First-principles data

[r2SCAN+U] PbCo7F16 (C2): largest atomic magnetic moment = 2.66 μ_B, saturation magnetisation μ_0M_s = 0.12 T, energy of the lowest non-ferromagnetic order relative to the ferromagnetic state = -13 meV per magnetic atom
[r2SCAN+U] Fe9O10 (P-1): largest atomic magnetic moment = 3.93 μ_B, saturation magnetisation μ_0M_s = 0.35 T, energy of the lowest non-ferromagnetic order relative to the ferromagnetic state = -45 meV per magnetic atom [measured: Fe0.9O (alloy, Fm-3m): saturation magnetisation = 0.251 T (298 K, anomalous ferromagnetic-like off-stoichiometric sputtered film, antiferromagnetic in bulk, SQUID magnetometry)]
[r²SCAN] UTaN3 (Pnma): largest atomic magnetic moment = 1.54 μ_B, saturation magnetisation μ_0M_s = 0.36 T, energy of the lowest non-ferromagnetic order relative to the ferromagnetic state = 10 meV per magnetic atom
[r²SCAN] Ni5Pt3O12 (P1) (remark: the magnetic order is undecided): largest atomic magnetic moment = 1.60 μ_B, saturation magnetisation μ_0M_s = 0.24 T, absolute value of the spin polarization at E_F = 100 %, energy of the lowest non-ferromagnetic order relative to the ferromagnetic state = -3 meV per magnetic atom
[r²SCAN] Mg2RuO4 (P4122): largest atomic magnetic moment = 1.22 μ_B, saturation magnetisation μ_0M_s = 0.00 T, energy of the lowest non-ferromagnetic order relative to the ferromagnetic state = -3 meV per magnetic atom
[r²SCAN] NaCa3CoO6 (C2) (remark: the magnetic order is undecided): largest atomic magnetic moment = 1.50 μ_B, saturation magnetisation μ_0M_s = 0.16 T, energy of the lowest non-ferromagnetic order relative to the ferromagnetic state = 1 meV per magnetic atom
[r2SCAN+rVV10] LaBi26MnSe18S3 (R3) (remark: the magnetic order is undecided): largest atomic magnetic moment = 4.43 μ_B, saturation magnetisation μ_0M_s = 0.04 T, absolute value of the spin polarization at E_F = 5 %, energy of the lowest non-ferromagnetic order relative to the ferromagnetic state = 1 meV per magnetic atom
[r²SCAN] Ti4NiAg2 (I4/mmm) (remark: the magnetic order is undecided): largest atomic magnetic moment = 0.34 μ_B, saturation magnetisation μ_0M_s = 0.00 T, absolute value of the spin polarization at E_F = 0.00 %, energy of the lowest non-ferromagnetic order relative to the ferromagnetic state = -0.9 meV per magnetic atom
[r2SCAN+U] Gd7Cu16MnO32 (P2) (remark: the magnetic order is undecided): largest atomic magnetic moment = 6.90 μ_B, saturation magnetisation μ_0M_s = 0.09 T, energy of the lowest non-ferromagnetic order relative to the ferromagnetic state = -7 meV per magnetic atom
[r2SCAN+U] Er8WMo7O24 (P21/c) (remark: 4f moments left out): largest atomic magnetic moment = 1.68 μ_B, saturation magnetisation μ_0M_s = 0.00 T, energy of the lowest non-ferromagnetic order relative to the ferromagnetic state = -54 meV per magnetic atom
[r²SCAN] Mn2Co2PtSb2 (P-4m2): largest atomic magnetic moment = 3.86 μ_B, saturation magnetisation μ_0M_s = 1.08 T, absolute value of the spin polarization at E_F = 17 %, energy of the lowest non-ferromagnetic order relative to the ferromagnetic state = 12.8 meV per magnetic atom
[r2SCAN+U] NiAl4GeO9 (Cc): largest atomic magnetic moment = 1.66 μ_B, saturation magnetisation μ_0M_s = 0.00 T, energy of the lowest non-ferromagnetic order relative to the ferromagnetic state = -1 meV per magnetic atom